BrNbSe [R3m, #160]
functional: r2SCAN meta-GGA
volume: 24 Å³/atom

CaSiSr [Pnma, #62]
functional: DD-r2SCANH with spin-orbit coupling
bandgap difference (lowest direct − fundamental, DD-r2SCANH): 0.02 eV

Sc2Si4Zr3 [P21/c, #14]
functional: DFT (PBE)
volume: 19 Å³/atom

BFeIr2 [Pnma, #62]
functional: r2SCAN meta-GGA
formation enthalpy: -0.1 eV atom⁻¹

Ge3ZnZr5 [P63/mcm, #193]
functional: r2SCAN meta-GGA
computed energy band gap: 0.0 eV

Cu2B2O5 [P-1]
functional: HSE06 hybrid DFT
computed Eg^dir: 4.07 eV

Be4As2Te [I-4m2]
functional: r2SCAN+rVV10
volume: 17 Å³/atom

LiO3Ru [R32, #155]
functional: r2SCAN meta-GGA
net spin moment: 0.0 Bohr magnetons per atom